According to HSE06-D3(BJ)//r2SCAN+rVV10, the ligand transfer F* + Ga(NMe2)3 → NMe2* + GaF(NMe2)2, which hands NMe2 to a top Zn atom (originally bonded to 4 F and 1 O) on fluorinated w-ZnO(10-10) (11.9 F/nm²) (1.34 nm² surface cell) (remark: not checked against measurements; its electronic state is in doubt; the surface is metastable, as it has a lower form) has an energy of the deepest well located, relative to the separated reactants of -2.39 eV and a reaction energy from the most strongly bound state found to the separated products of 1.69 eV.
According to HSE06-D3(BJ)//r2SCAN+rVV10, the ligand transfer F* + Zn(acac)2 → acac* + ZnF(acac), which hands acac to the added Al atom (originally bonded to 5 F) on α-AlF3(01-12) decorated with a single added AlF3 unit (1.92 nm² surface cell) (remark: not checked against measurements) has an energy of the deepest well located, relative to the separated reactants of -2.61 eV.
According to ωB97M-V//r2SCAN+rVV10, the ligand transfer F* + HBr → Br* + HF, which hands Br to a top Hf atom (originally bonded to 6 F) on HfF4(100) (1.52 nm² surface cell) (remark: not checked against measurements) has an energy of the deepest well located, relative to the separated reactants of -0.69 eV and a reaction energy from the most strongly bound state found to the separated products of 0.92 eV.
According to RPBE//r2SCAN+rVV10, the ligand transfer F* + SiF3Cl → Cl* + SiF4, which hands Cl to a top Ga atom (originally bonded to 3 F and 2 O) on fluorinated β-Ga2O3(010) with 11.6 F/nm² (1.37 nm² surface cell) (remark: not checked against measurements; the surface is metastable, as it has a lower form) has an energy of the deepest well located, relative to the separated reactants of -0.16 eV.
At the r2SCAN+rVV10 level, the ligand transfer F* + B(CH3)3 → CH3* + BF(CH3)2, which hands CH3 to a top In atom (originally bonded to 6 F) on InF3(01-12) (1.17 nm² surface cell) (remark: not checked against measurements) shows an energy of the deepest well located, relative to the separated reactants of -1.08 eV and a reaction energy from the most strongly bound state found to the separated products of 1.13 eV.
At the HSE06-D3(BJ)//r2SCAN+rVV10 level, the ligand transfer F* + AlCl2(CH3) → Cl* + AlFCl(CH3), which hands Cl to a top Sc atom (originally bonded to 5 F) on ScF3(100) surface at its five-coordinated site (1.62 nm² surface cell) (remark: not checked against measurements) shows an energy of the deepest well located, relative to the separated reactants of -3.25 eV and a reaction energy from the most strongly bound state found to the separated products of 3.13 eV.
At the rev-vdW-DF2//r2SCAN+rVV10 level, the ligand transfer F* + HCl → Cl* + HF, which hands Cl to a top La atom (originally bonded to 9 F) on LaF3(0001) (1.33 nm² cell) (remark: not checked against measurements) shows an energy of the deepest well located, relative to the separated reactants of -0.83 eV and a reaction energy from the most strongly bound state found to the separated products of 0.72 eV.
According to rev-vdW-DF2//r2SCAN+rVV10, the ligand transfer F* + AlCl2(CH3) → Cl* + AlFCl(CH3), which hands Cl to a top Mg atom (originally bonded to 5 F) on MgF2(110) (1.58 nm² surface cell) (remark: not checked against measurements) has an energy of the deepest well located, relative to the separated reactants of -2.03 eV.